Within r2SCAN, Sc2CoRu5B2 (space group P4/mbm) is found to have an atomic volume of 13 Å³/atom. Within r2SCAN, orthorhombic TaRhAu2 (space group Pmma, orthorhombic) is found to have an atomic volume of 17 Å³/atom. cubic Dy4RhIn (space group F-43m, cubic) was studied in r2SCAN, where its atomic volume equals 26 Å³/atom. Within r2SCAN, monoclinic Sr3Ca2Si2N6 (space group C2/c, monoclinic) is found to have an atomic volume of 16 Å³/atom. Within r2SCAN, monoclinic RuPtAs6 (space group C2/m, monoclinic) is found to have an atomic volume of 20 Å³/atom. rhombohedral Li4Y3PaSe8 (space group R-3m, rhombohedral) was studied in r2SCAN, where its atomic volume equals 23 Å³/atom. Cs2KRhOF5 (space group I4mm) was studied in r2SCAN, where its atomic volume equals 19 Å³/atom. YbSbI6 (space group C2) was studied in r2SCAN+rVV10, where its atomic volume equals 41 Å³/atom. monoclinic Ce2NdY3N6 (space group C2/m, monoclinic) was studied in r2SCAN, where its atomic volume equals 16 Å³/atom. Within r2SCAN+rVV10, monoclinic Ba3Pd2Bi4 (space group C2/m, monoclinic) is found to have an atomic volume of 33 Å³/atom. Within r2SCAN, VNi4Ir (space group Cmcm) is found to have an atomic volume of 11 Å³/atom. Within r2SCAN+rVV10, Cs2Li2PuTe4 (space group C2/m) is found to have an atomic volume of 35 Å³/atom.